Computed values

| crystal | space group | theory | remark | result |
|---|---|---|---|---|
| double perovskite neodymium magnesium titanate | - | HSE | 4f levels left out | theoretical direct gap E<sub>g</sub>^dir 5.11 eV; theoretical SOC-corrected band gap 5.01 eV |
| orthorhombic Pb<sub>3</sub>ZrTi<sub>2</sub>O<sub>9</sub> | Pmm2 | HSE | - | theoretical direct gap E<sub>g</sub>^dir 3.71 eV; theoretical SOC-corrected band gap 3.24 eV; crystal density 7.63 g/cm^3; decomposition energy ΔE<sub>d</sub> (compound minus competing phases) 29 meV/atom |